Computed values

AlGeP (#156)
functional: r²SCAN
maximum longitudinal piezoelectric stress coefficient: 0.10 C/m²
largest longitudinal piezoelectric charge coefficient: 0.7 pC/N
largest piezoelectric shear constant d: 1.0 pC/N
hydrostatic charge coefficient dh (absolute value): 0.3 pC/N
maximum longitudinal piezoelectric voltage coefficient g33*: 6.7 mV m/N
largest squared thickness coupling factor: 0.1 %

IrSbSe4 (#12)
functional: r2SCAN+rVV10
square root of the a-axis mean-square displacement of Ir at 298 K: 0.090 Å
b-axis RMS displacement of Ir at 298 K: 0.061 Å
rms vibrational amplitude of iridium in the c direction at 298 K: 0.063 Å
square root of the a-axis mean-square displacement of Sb at 298 K: 0.104 Å
b-axis RMS displacement of Sb at 298 K: 0.074 Å
rms vibrational amplitude of antimony in the c direction at 298 K: 0.072 Å

ferroelectric lithium tantalate, temp. 600 K
functional: r²SCAN
κph ∥ a: 3.0 W/m·K
κL,b: 3.0 W/m·K
lattice thermal conductivity along [001]: 4.0 W/m·K

TlHgAsS3 (#64)
functional: HSE06
ε_inf: 7.03
index of refraction: 2.65
birefringence: 0.085
below-gap reflectance: 0.204
electronic polarizability: 24.0 Å³ per formula unit